Calculated properties

| crystal | space group | case | theory | remark | result |
|---|---|---|---|---|---|
| FeNi2Ga | I4/mmm | on the lattice of FePt2Ga | GGA-PBEsol | - | orbital part of the moment on the most strongly magnetic element 0.084 μB |
| intermetallic TiCoPtAl | F-43m, #216 | +2.4% uniaxial strain along [001], other dimensions held | GGA-PBEsol | - | orbital part of the moment on the most strongly magnetic element 0.025 μB; uniaxial stress (tension positive) 4.007 GPa |
| Rh5Co | P-3m1 | - | r2SCAN meta-GGA | doubtful | orbital part of the moment on the most strongly magnetic element 0.104 μB |
| intermetallic VMnAl2 | P4/mmm, #123 | -1.5% biaxial strain in the (001) plane | r2SCAN meta-GGA | doubtful | orbital part of the moment on the most strongly magnetic element 0.017 μB; strain-induced change in total energy 5.551 meV per atom; mean in-plane stress (negative in compression) -4.427 GPa |
| D03 Fe3Al | - | +2% biaxial strain in the (111) plane, other dimensions held | r2SCAN meta-GGA | doubtful | orbital part of the moment on the most strongly magnetic element 0.050 μB; strain-induced change in total energy 9.495 meV per atom; mean in-plane stress (negative in compression) 6.089 GPa |
| CoRu2Sb | Fm-3m | +3% biaxial strain in the (111) plane, other dimensions held | rVV10 | - | orbital part of the moment on the most strongly magnetic element 0.147 μB; strain-induced change in total energy 35.08 meV per atom; mean in-plane stress (negative in compression) 11.33 GPa |
| CrRh3 | Pm-3m | -2% biaxial strain in the (001) plane | GGA-PBEsol | - | orbital part of the moment on the most strongly magnetic element -0.002 μB; strain-induced change in total energy 16.76 meV per atom; mean in-plane stress (negative in compression) -10.71 GPa |
| AlB2-type CrB2 | P6/mmm, #191 | +3% biaxial strain in the (0001) plane, other dimensions held | DFT-LDA | - | orbital part of the moment on the most strongly magnetic element -0.015 μB; strain-induced change in total energy 31.13 meV per atom; mean in-plane stress (negative in compression) 22.33 GPa |
| intermetallic FePt2Ni | P4/mmm, #123 | - | GGA-PBEsol | - | orbital part of the moment on the most strongly magnetic element 0.065 μB |
| FePdS2 (iron palladium sulfide) | P-6m2, #187 | - | r2SCAN meta-GGA | doubtful | orbital part of the moment on the most strongly magnetic element 0.037 μB |
| Mn3Si (manganese silicide) | Fm-3m, #225 | -0.5% uniaxial strain along [111] | GGA-PBEsol | doubtful | orbital part of the moment on the most strongly magnetic element 0.011 μB; strain-induced change in total energy 0.366 meV per atom; uniaxial stress (tension positive) -1.841 GPa |
| BaCo2Ge | P63/mmc | - | r2SCAN meta-GGA | doubtful | orbital part of the moment on the most strongly magnetic element 0.057 μB |